Computed values

cubic diamond (C), diffusion of interstitial Al, path: the lowest for long-range travel, charge +3 / HSE06 hybrid DFT (remark: the same calculation in r2SCAN missed its lab check) / ΔV$_{m}$ (> 0 if the migration barrier rises under compression) 1.5 Å^3 / strain derivative of the migration barrier for biaxial strain in the (001) plane (tensile positive) -76 meV/% / lowest (signed) strain coefficient of the migration energy among orientations, under uniaxial tension along [110] -158 meV/% / highest change in migration barrier per unit tensile strain over all orientations, uniaxial stress along [110] 83 meV/%
HfZrO4 (Pc), Cu migration by the interstitial mechanism, an ordered alloy, path: the lowest for long-range travel along one line, charge +2 / r2SCAN meta-GGA (remark: a rival form or path lies close; not checked against measurements) / ΔV$_{m}$ (> 0 if the migration barrier rises under compression) 2.6 Å^3
GaN, Ge–vacancy pair moving on the Ga sublattice, path: the lowest for long-range travel within one plane, charge -2 / DFT (PBEsol) (remark: a rival form or path lies close; not checked against measurements) / ΔV$_{m}$ (> 0 if the migration barrier rises under compression) -3.9 Å^3 / strain derivative of the migration barrier for biaxial strain in the (001) plane (tensile positive) 77 meV/% / lowest (signed) strain coefficient of the migration energy among orientations, under uniaxial tension along [100] -24 meV/% / highest change in migration barrier per unit tensile strain over all orientations, uniaxial stress along [100] 126 meV/%
alpha-Al$_{2}$O$_{3}$, N–vacancy pair moving on the O sublattice, path: the lowest for long-range travel, charge -1 / r2SCAN meta-GGA (remark: a rival form or path lies close; a doubtful electronic state; not checked against measurements) / ΔV$_{m}$ (> 0 if the migration barrier rises under compression) 5.5 Å^3 / strain derivative of the migration barrier for biaxial strain in the (001) plane (tensile positive) -191 meV/% / lowest (signed) strain coefficient of the migration energy among orientations, under uniaxial tension along [100] -86 meV/% / highest change in migration barrier per unit tensile strain over all orientations, uniaxial stress along [100] -56 meV/%